InGaZnO4 in a low-density amorphous state at 5.53 g/cm³, Zn atom (bonded to 4 O at 1.88 to 2.02 Å), defect-free, melt-quenched sample 4 by LAK on r²SCAN geometries (remark: such values missed their lab check; a learned potential made the glass) => ⁶⁷Zn quadrupolar coupling constant C_Q -19.5 MHz